First-principles data

PBEsol run on MnFeCo3Ni3 (space group R-3m), +0.75% (0001) biaxial strain finished: density of states within about 0.2 eV of the Fermi level = 1.190 states/eV per atom, spin polarisation near the Fermi level = -14.46 %, largest spin moment on one atom = 2.732 μB, energy relative to the unstrained cell = 1.536 meV/atom, mean in-plane stress, positive in tension = 3.483 GPa
PBEsol run on beta-NiZn (space group Pm-3m) finished: density of states within about 0.2 eV of the Fermi level = 0.579 states/eV per atom, mean Fermi velocity = 4.819 10⁵ m/s, elastic constant C12 = 177.2 GPa, elastic constant C44 = 125.2 GPa
r2SCAN run on ditungsten carbide (space group P-31m), +1.2% (10-10) biaxial strain finished: density of states within about 0.2 eV of the Fermi level = 0.561 states/eV per atom, energy relative to the unstrained cell = 6.791 meV/atom, mean in-plane stress, positive in tension = 7.235 GPa
PBE run on AuAsSSe (space group Amm2), at 1 GPa finished: density of states within about 0.2 eV of the Fermi level = 0.185 states/eV per atom, mean Fermi velocity = 5.845 10⁵ m/s
RPBE run on fluorite-type nickel disilicide, +2.4% uniaxial deformation along [001], cell otherwise fixed finished: density of states within about 0.2 eV of the Fermi level = 0.314 states/eV per atom, mean Fermi velocity = 6.924 10⁵ m/s, energy relative to the unstrained cell = 3.838 meV/atom, uniaxial stress, positive in tension = 3.653 GPa
PBE run on TaWCSi (space group C2/m), -1.2% (001) biaxial strain finished: density of states within about 0.2 eV of the Fermi level = 0.389 states/eV per atom
PBEsol run on VSn2S6, atomically thin sheet, isotropic in-plane strain of +2% (remark: doubtful) finished: density of states within about 0.2 eV of the Fermi level = 0.432 states/eV per atom, energy relative to the unstrained cell = 7.802 meV/atom, mean in-plane stress, positive in tension = 1.649 N/m
PBEsol run on SrPd5 (space group P6/mmm) finished: density of states within about 0.2 eV of the Fermi level = 0.862 states/eV per atom
RPBE run on TaAl2 (space group Fm-3m) finished: density of states within about 0.2 eV of the Fermi level = 1.052 states/eV per atom, mean Fermi velocity = 3.648 10⁵ m/s
AM05 run on tetragonal cesium superoxide (space group I4/mmm), -2% (001) biaxial strain finished: density of states within about 0.2 eV of the Fermi level = 2.285 states/eV per atom, mean Fermi velocity = 0.952 10⁵ m/s, energy relative to the unstrained cell = 3.701 meV/atom, mean in-plane stress, positive in tension = -1.031 GPa
PBE run on WRuO4 (space group Cmmm), +2.4% biaxial strain in the (001) plane finished: density of states within about 0.2 eV of the Fermi level = 0.454 states/eV per atom, energy relative to the unstrained cell = 16.37 meV/atom, mean in-plane stress, positive in tension = 10.52 GPa
PBE run on TiVGe4 (space group F222), uniaxially strained by +1.6% along [100] finished: density of states within about 0.2 eV of the Fermi level = 0.467 states/eV per atom, energy relative to the unstrained cell = 2.046 meV/atom, uniaxial stress, positive in tension = 2.717 GPa
PBE+D3(BJ) run on zirconium triselenide (space group P2_1/m), uniaxially strained by -1% along [010] finished: density of states within about 0.2 eV of the Fermi level = 0.126 states/eV per atom, energy relative to the unstrained cell = 1.034 meV/atom, uniaxial stress, positive in tension = -1.133 GPa
RPBE run on PtPdSi (space group Pm) finished: density of states within about 0.2 eV of the Fermi level = 0.212 states/eV per atom
LDA (VWN) run on Be2Ge (space group Fm-3m), +0.75% (110) biaxial strain finished: density of states within about 0.2 eV of the Fermi level = 0.078 states/eV per atom
PBEsol run on LaGa2 (space group P6/mmm), -0.75% biaxial strain in the (0001) plane finished: density of states within about 0.2 eV of the Fermi level = 0.583 states/eV per atom, mean Fermi velocity = 4.426 10⁵ m/s, energy relative to the unstrained cell = 1.558 meV/atom, mean in-plane stress, positive in tension = -1.402 GPa